Computed values

| crystal | space group | system | theory | remark | ⁶⁹Ga quadrupolar coupling constant CQ [MHz] | EFG asymmetry parameter η | local spin population from Voronoi analysis [electrons] | s contribution to the site's PAW-sphere spin magnetisation [electrons] | p-orbital spin population in the atom's PAW sphere [electrons] | atomic d spin population ρd (PAW sphere) [electrons] |
|---|---|---|---|---|---|---|---|---|---|---|
| wurtzite GaN | P63mc | Fe on Ga's site next to Li on Ga's site, charge -1, spin 3, about Cs symmetry, nucleus: Ga with 4 N at 1.92 to 1.95 Å, 5.23 Å from the atom with the most spin | hybrid DFT (HSE06) | a state with opposed spins is lower; not HSE06's ground state | 14.1 | 0.72 | -0.004 | -0.005 | -0.011 | 0.010 |